Compound & Space group & System & Method & Remark & ⁶⁹Ga isotropic hyperfine coupling [MHz] & Ga-69 dipolar hyperfine constant A$_{dip}$ (A∥ = A$_{iso}$ + 2A_dip) [MHz] \\
\hline
wurtzite GaN & P63mc & In on Ga's site next to Mn on Ga's site, charge 0, spin 2, about Cs symmetry, nucleus: Ga with 4 N at 1.94 Å, 3.26 Å from the atom with the most spin, mean of 2 alike & HSE & the isotropic part lacks core polarization & 10.3 & 0.72 \\
zinc-blende GaAs & F-43m & Ga on As's site next to Si on As's site, charge +1, spin 1, about Cs symmetry, nucleus: Ga with 3 As at 2.42 to 2.45 Å and 1 Ga at 2.55 Å, 2.55 Å from the atom with the most spin, mean of 2 alike & DD-PBE0 on HSE06 geometries & the ground state is unsure; the isotropic part lacks core polarization & 51.7 & 25.8 \\
β-Ga$_2$O$_3$ & - & iron-zinc pair (FeGa–ZnGa), charge +1, spin 3/2, on the Ga site with 4 O at a mean 1.84 Å and the Ga site with 6 O at a mean 2.00 Å, about C1 symmetry, nucleus: Ga with 6 O at 1.91 to 2.11 Å, 3.09 Å from the atom with the most spin & DD-PBE0 on HSE06 geometries & the ground state is unsure; the isotropic part lacks core polarization & 8.83 & 1.08 \\
GaP & - & osmium substitutional on gallium (OsGa), charge 0, spin 1/2, about C3v symmetry, nucleus: Ga with 4 P at 2.36 Å, 7.78 Å from the atom with the most spin, mean of 3 alike & PBEsol on HSE06 geometries & the isotropic part lacks core polarization & 28.0 & 1.04 \\